[HSE06+D3(BJ)] a Se vacancy near the interface of amorphous HfO2 on monolayer WSe2, 1.6 Å into the monolayer WSe2 from interface 1, at a site bonded to 3 W (remark: one site in one model; this method missed its lab check): thermodynamic charge transition level ε(0/-1) relative to the valence band maximum of monolayer WSe2 = 1.13 eV, transition level below conduction band of monolayer WSe2 (0/-1) = 0.62 eV, E(0/-1) − EV, with EV of amorphous HfO2 = 3.49 eV, (0/-1) charge transition level below the CBM of amorphous HfO2 = 2.07 eV, thermodynamic charge transition level ε(-1/-2) relative to the valence band maximum of monolayer WSe2 = 1.66 eV, transition level below conduction band of monolayer WSe2 (-1/-2) = 0.09 eV